When KAgC₂ [P4/mmm, No. 123] ((110) plane strained biaxially by -0.75%) is calculated with HISS, the V/N is 24.1 Å³/atom.